First-principles data

At the r2SCAN+rVV10 level, B_i^{0} in Sr2AuIn7 [P4mm] (30-atom supercell, elemental reference states) (remark: doubtful: it includes the strain energy of another functional's geometry) shows an E_f of 2.83 eV.
According to GAM, V_Ir^{0} in Zr2IrCo [R-3m] (32-atom supercell, elemental reference states) (remark: doubtful: it includes the strain energy of another functional's geometry) has an E_f of 3.02 eV.
At the PBEsol level, a neutral Ag vacancy in Ag2IrF6 [P-31m] (27-atom cell, from the pure elements) shows an E_f of -0.25 eV.
At the PBEsol level, a neutral N vacancy (site 2 of 5) in Hf3ZrTiN5 [R3m] (40-atom cell, from the pure elements) shows an E_f of 3.41 eV.
At the PBEsol level, V_Au^{0} (next to 6 Ba and 1 Pt) in Ba6PtAu2Zn [R3] (30-atom supercell, elemental reference states) shows an E_f of 1.14 eV.
According to SevenNet-l3i5 (machine-learned potential), a neutral Ag vacancy (site 4 of 7) in Ag14GaSn [Amm2] (32-atom cell, from the pure elements) has an E_f of 0.68 eV.
According to PBEsol, O_i^{0} in Ca4Pd2N [I4/mmm] (35-atom supercell, elemental reference states) has an E_f of -3.69 eV.
At the MS-B86bl level, V_Cd^{0} (site 3 of 3) in Pb4Cd3S5Te2 [P1] (28-atom supercell, elemental reference states) (remark: doubtful: it includes the strain energy of another functional's geometry) shows an E_f of 1.61 eV.